Calculated properties

Task: estimate the HSE06+SOC result for valence-band holes in La₂SnO₂S₃ (Pnma, orthorhombic).
Answer: highest power factor over relaxation time (300 K) 6.8 ×10¹⁰ W/(m K² s), highest power factor over relaxation time (600 K) 17 ×10¹⁰ W/(m K² s) and highest power factor over relaxation time (900 K) 23 ×10¹⁰ W/(m K² s)

Task: estimate the r2SCAN+SOC result for n-type carriers in yttrium silver scandium oxide (YAg₂ScO₄) (P3̄m1, trigonal).
Answer: highest power factor over relaxation time (900 K) 21 ×10¹⁰ W/(m K² s)

Q: What does HSE06+SOC give for n-type carriers in SnGe₄Te₄Se (R3m, rhombohedral)?
A: The highest power factor over relaxation time (with a coefficient of at least 100 microvolt per K, 300 K) is 11 ×10¹⁰ W/(m K² s) and the highest power factor over relaxation time (with a coefficient of at least 100 microvolt per K, 600 K) is 62 ×10¹⁰ W/(m K² s).

Task: estimate the r2SCAN+SOC result for n-type carriers in bismuth indium sulfide (BiInS₂) (C2/c, monoclinic) (remark: The undoped crystal's own electrons and holes change the coefficient by 10 μV/K or more up to 10²¹ per cm³ at 300 K, up to 10²¹ at 600 K and up to 10²¹ at 900 K, and the second set's often at heavier doping and lower temperature too. Those values hang on the overlap, and on giving electrons and holes the same relaxation time. r2SCAN can close a real gap. HSE06 gives these bands no gap).
Answer: highest power factor over relaxation time (600 K) 0.25 ×10¹⁰ W/(m K² s)

Task: estimate the HSE06+SOC result for valence-band holes in La₂Si₂O₇ (P2₁/c, monoclinic).
Answer: highest power factor over relaxation time (300 K) 7.6 ×10¹⁰ W/(m K² s), highest power factor over relaxation time (600 K) 15 ×10¹⁰ W/(m K² s) and highest power factor over relaxation time (900 K) 18 ×10¹⁰ W/(m K² s)

Q: What does HSE06+SOC give for valence-band holes in La₂Cu₂O₂TeSe (P4mm, tetragonal)?
A: The highest power factor over relaxation time (with a coefficient of at least 100 microvolt per K, 300 K) is 4.4 ×10¹⁰ W/(m K² s).

Q: What does r2SCAN+SOC give for valence-band holes in strontium indium tantalum oxide (Sr₂InTaO₆) (P2₁/c, monoclinic)?
A: The highest power factor over relaxation time (300 K) is 24 ×10¹⁰ W/(m K² s), the highest power factor over relaxation time (600 K) is 29 ×10¹⁰ W/(m K² s) and the highest power factor over relaxation time (900 K) is 30 ×10¹⁰ W/(m K² s).

Task: estimate the r2SCAN+SOC result for holes in Y3CuGeSe7 (P63).
Answer: highest power factor over relaxation time (with a coefficient of at least 100 microvolt per K, 300 K) 4.4 ×10¹⁰ W/(m K² s)